First-principles data

formula	space group	case	theory	remark	result
additional indium atom in the amorphous Al₃O₃N matrix	-	+3 charge state, Fermi level at the middle of the gap, averaged over supercells using the most stable site in each	HSE06 on r2SCAN geometries	not checked against measurements; a learned potential made the glass	solution energy (atomic In reference) -0.56 eV
nickel monosilicide (NiSi)	Pnma	Al on the Ni site, chemical potentials bounded by the elemental phases or spontaneous vacancy formation, competing compounds not considered	optB86b-vdW on r2SCAN geometries	not checked against measurements	Al impurity formation energy in the Ni-rich limit, referenced to bulk Al 2.16 eV; Al impurity formation energy in the Si-rich limit, referenced to bulk Al 1.18 eV
ditantalum carbide (Ta₂C)	P-3m1	hydrogen trapped by the tantalum vacancy, Ta vacancy creation plus H insertion beside 3 Ta, chemical potentials set by H₂ gas and pure tantalum	RPBE on rescaled r2SCAN geometries	not checked against measurements	solution energy without ZPE correction 4.26 eV; energy of solution corrected for zero-point vibrations using r2SCAN frequencies 4.33 eV
BPSG with an atomic ratio B:P:Si = 3:2:14 (modeled as Si₂₈B₆P₄O₇₅)	-	one Kr atom, energetically preferred site in one glass model, centered 3.09 Å from the nearest atom of the unperturbed network, closest approach Kr–O at 3.23 Å	r2SCAN+rVV10	not checked against measurements; the glass is a bond-switching model	incorporation energy E_inc (free-gas reference, negative means bound) -0.25 eV; zero-point correction to the dissolution energy 0.01 eV
titanium aluminum nitride (Ti₂AlN)	P6₃/mmc	W on the Ti site	DFT (r2SCAN)	not checked against measurements	W impurity formation energy, referenced to bulk W and bulk Ti 2.03 eV
interstitial Ru atom in fluorinated silicate glass (SiOF) containing 7% F	-	-1 charge state, Fermi level at the middle of the gap, averaged over supercells using the most stable site in each	DFT (r2SCAN)	not checked against measurements; the glass is a bond-switching model	heat of solution relative to bulk Ru 6.53 eV; solution energy (atomic Ru reference) 0.26 eV
rhenium (Re)	P6₃/mmc	substitutional Co	DFT (r2SCAN)	not checked against measurements	heat of solution of Co from bulk cobalt 0.30 eV
an extra In atom in amorphous SiOₓ with x = 1.5	-	charge 0, mean over cells' lowest sites	HSE06 on r2SCAN geometries	not checked against measurements; the glass is a bond-switching model	solution energy (atomic In reference) -0.43 eV
moly disilicide (MoSi₂)	I4/mmm	Al on the Si site, chemical potentials bounded by the elemental phases or spontaneous vacancy formation, competing compounds not considered	PBEsol on r2SCAN geometries	not checked against measurements; may not be converged with the cell's size	Al impurity formation energy in the Mo-rich limit, referenced to bulk Al -0.64 eV; Al impurity formation energy in the Si-rich limit, referenced to bulk Al 0.26 eV
low-density amorphous SiO₂	-	one Ne atom, energetically preferred site in one glass model, centered 3.08 Å from the nearest atom of the unperturbed network, closest approach Ne–O at 3.08 Å	r2SCAN+rVV10	not checked against measurements; the glass is a bond-switching model	incorporation energy E_inc (free-gas reference, negative means bound) -0.13 eV; zero-point correction to the dissolution energy 0.01 eV
a-SiCN:H with 21 at.% H (modeled as Si₄₆N₃₂C₂₆H₂₈)	-	one NO molecule, energetically preferred site in one glass model, centered 2.41 Å from the nearest atom of the unperturbed network, closest approach O–H at 2.35 Å	PBE0-D3(BJ) on r2SCAN+rVV10 geometries	not checked against measurements; the glass is a bond-switching model; the search can miss sites where the gas takes an electron or reacts; for the intact gas, which may also react with the glass	incorporation energy E_inc (free-gas reference, negative means bound) -0.26 eV
zirconium(III) nitride (ZrN)	Fm-3m	Ni interstitial defect	DFT (r2SCAN)	not checked against measurements	heat of solution of Ni from bulk nickel 5.82 eV
additional gallium atom in the amorphous W₂N matrix	-	starting positions at the largest voids, after relaxation, mean over sites	PBEsol on r2SCAN geometries	not checked against measurements; a learned potential made the glass; the glass settled further at some sites	heat of solution relative to bulk Ga 0.11 eV
titanium disilicide (TiSi₂)	Fddd	La on the Ti site, chemical potentials bounded by the elemental phases or spontaneous vacancy formation, competing compounds not considered	optB86b-vdW on r2SCAN geometries	not checked against measurements	La impurity formation energy in the Ti-rich limit, referenced to bulk La 4.26 eV; La impurity formation energy in the Si-rich limit, referenced to bulk La 2.61 eV
additional yttrium atom in the amorphous Ta₂N matrix	-	starting positions at the largest voids, after relaxation, mean over sites	RPBE on r2SCAN geometries	not checked against measurements; a learned potential made the glass; the glass settled further at some sites	heat of solution relative to bulk Y 0.27 eV
molybdenum monocarbide (MoC)	P-6m2	Co on the C site, chemical potentials bounded by the elemental phases or spontaneous vacancy formation, competing compounds not considered	DFT (r2SCAN)	not checked against measurements	Co impurity formation energy in the Mo-rich limit, referenced to bulk Co 4.75 eV; Co impurity formation energy in the C-rich limit, referenced to bulk Co 5.18 eV